PET-OMat-S (machine-learned potential) predicts that Al2AsSb [R-3m] has a G_VRH of 26.97 GPa, an E_VRH of 71.14 GPa, a VRH Poisson's ratio of 0.319, a speed of sound (longitudinal, polycrystalline) of 4.542 km/s, a S-wave velocity of the polycrystalline material of 2.342 km/s and a Θ_D (elastic) of 282.2 K. PET-OMat-S (machine-learned potential) predicts that LaZnNiGe2 [#119] has a G_VRH of 40.13 GPa, an E_VRH of 105.0 GPa, an elastic tensor component C11 of 161.1 GPa, an elastic tensor component C12 of 48.62 GPa, an elastic tensor component C13 of 65.93 GPa and an elastic tensor component C33 of 140.8 GPa. PET-OMAD-S (machine-learned potential) predicts that In8As3Sb5 [#2] has a G_VRH of 19.29 GPa, an E_VRH of 51.83 GPa and a VRH Poisson's ratio of 0.344. PET-OMAD-S+D3(BJ) (machine-learned potential) gives Ga8Te3Se5 [Cm] a G_VRH of 21.63 GPa, an E_VRH of 54.18 GPa and a VRH Poisson's ratio of 0.253. SevenNet-0+D3(BJ) (machine-learned potential) predicts that In3GaSe2S2 [#6] has a G_VRH of 13.96 GPa, an E_VRH of 36.56 GPa and a VRH Poisson's ratio of 0.309. MACE-MPA-0 (machine-learned potential) predicts that SrSc2S3O [#36] has a G_VRH of 33.02 GPa, an E_VRH of 84.57 GPa, a largest normal-mode wavenumber at the simulation cell's Brillouin-zone center of 461.1 cm^-1, an energy of mixing ΔE_mix (reference states: SrSc2O4 and SrSc2S4, both in space group Cmcm) of 67.75 meV per atom, a VRH Poisson's ratio of 0.281 and a speed of sound (longitudinal, polycrystalline) of 5.580 km/s. PET-OMAD-S (machine-learned potential) predicts that AgTaSe2S [#36] has a G_VRH of 28.77 GPa, an E_VRH of 77.13 GPa, a largest normal-mode wavenumber at the simulation cell's Brillouin-zone center of 345.9 cm^-1, an energy of mixing ΔE_mix (reference states: AgTaS3 and AgTaSe3, both in space group Cmcm) of 6.411 meV per atom, a VRH Poisson's ratio of 0.340 and a speed of sound (longitudinal, polycrystalline) of 3.822 km/s. Stillinger-Weber (force field) predicts that HgZn4S3Te2 [#8] has a G_VRH of 29.35 GPa, an E_VRH of 78.92 GPa, a VRH Poisson's ratio of 0.345, a speed of sound (longitudinal, polycrystalline) of 4.699 km/s, a S-wave velocity of the polycrystalline material of 2.288 km/s and a Θ_D (elastic) of 265.0 K. PET-OMat-S+D3(BJ) (machine-learned potential) gives ScHI2 [#160] a G_VRH of 15.61 GPa, an E_VRH of 39.82 GPa and a VRH Poisson's ratio of 0.275. PET-OMat-S (machine-learned potential) gives Pd8Cu3 [#12] a G_VRH of 46.29 GPa, an E_VRH of 126.5 GPa, a VRH Poisson's ratio of 0.367, a speed of sound (longitudinal, polycrystalline) of 4.496 km/s, a S-wave velocity of the polycrystalline material of 2.062 km/s and a Θ_D (elastic) of 284.0 K. PET-MAD-S 1.6 (machine-learned potential) predicts that dihafnium silicide (Hf2Si) [#189] has a G_VRH of 76.39 GPa, an E_VRH of 191.3 GPa, an elastic tensor component C11 of 229.5 GPa, an elastic tensor component C12 of 74.03 GPa, an elastic tensor component C13 of 94.90 GPa and an elastic tensor component C33 of 174.9 GPa. MACE-MPA-0 (machine-learned potential) gives In4GaAs5 [#119] a G_VRH of 22.08 GPa, an E_VRH of 58.24 GPa, an elastic tensor component C11 of 89.52 GPa, an elastic tensor component C12 of 25.20 GPa, an elastic tensor component C13 of 45.78 GPa and an elastic tensor component C33 of 69.97 GPa.